[RPBE//rev-vdW-DF2] SiF3 adsorbed on Ru(0001) (remark: the same calculation in rev-vdW-DF2 missed its lab check): E_form (ref. HF(g), SiH4(g), H2(g)) = -3.93 eV
[ωB97M-V//ωB97X-D3(BJ)] gas-phase abstraction Rh(acac)3 + OH → Rh(CH3C(O)CHC(CH2)O)(acac)2 + H2O, acac: acetylacetonate: Eckart κ(T) for the highest transition state at T = 100 °C = 1, Eckart κ(T) for the highest transition state at T = 200 °C = 1, Eckart κ(T) for the highest transition state at T = 300 °C = 1, Eckart κ(T) for the highest transition state at T = 400 °C = 1
[PBE0-D3(BJ)] gaseous Ge(OiPr)2: μ = 1.49 D, HOMO level = -7.36 eV, calculated energy difference between the LUMO and the HOMO = 5.89 eV, zero-point vibrational correction = 515.2 kJ mol⁻¹, entropy at 298 K and standard pressure = 464 J/(mol K), harmonic frequency of the strongest IR band = 1002 cm⁻¹
[HSE06 on r²SCAN geometries] amorphous Ga-Zn oxide (Ga:Zn = 1:2), O atom (of those within 4 Å) whose 1s level changes most at an O vacancy (charge 0) (remark: such values missed their lab check; a learned potential made the glass; some sites include a lasting rearrangement of the glass): average magnitude of C_Q = e²qQ/h for ¹⁷O across 7 sites = 4.04 MHz, unsigned ¹⁷O QCC (C_Q), min. over 7 sites = 2.72 MHz, largest absolute ¹⁷O quadrupole coupling constant C_Q among 7 sites = 5.86 MHz, 1σ dispersion in the magnitude of C_Q (e²qQ/h) for ¹⁷O over 7 sites = 1.10 MHz
[harmonic transition-state theory on optB88-vdW//rev-vdW-DF2] CHCCHC* dissociation into CCHC* and CH* on Ir(111) (remark: the same calculation in rev-vdW-DF2 missed its lab check on barriers; a much lower path may exist): log10 of the forward rate constant in s⁻¹ at 200 °C = -0.5, log10 of the forward rate constant in s⁻¹ at 300 °C = 1.9, log10 of the forward rate constant in s⁻¹ at 400 °C = 3.5, log10 of the reverse reaction rate per site in s⁻¹ at unit coverages and 300 °C = 1.4
[r2SCAN] orthorhombic molybdenum mononitride (MoN) (Pnma, No. 62), point defect H_i, additional low-lying site, H in 1-fold N coordination, offset by 1.08 Å from the nearest unrelaxed N position (remark: not checked against measurements): energy relative to the most stable r2SCAN site (H with 3 Mo and 4 N neighbors) excluding zero-point energy = 0.11 eV
[ωB97M-V//r²SCAN+rVV10] MoOCl4 on hydroxylated α-Al2O3(0001) with 15.3 bridging OH per nm², not dissociated, surface concentration 0.73E14 cm-2 (remark: not checked against measurements; a bond of the surface opens): adsorption energy E_ads (negative = exothermic) = -0.81 eV
[HISS] interstitial N2 in an amorphous In–Ga–Zn oxide with atomic ratio In:Ga:Zn = 1:3:2, cavity-adjacent position occupied in the 0 charge state by molecular N2, both N atoms uncoordinated by metal, ε_F at the CBM, chemical potential taken from N2 gas (remark: a learned potential made the glass; not checked against measurements; without dispersion; one site in one model): formation energy at charge 0 = 1.12 eV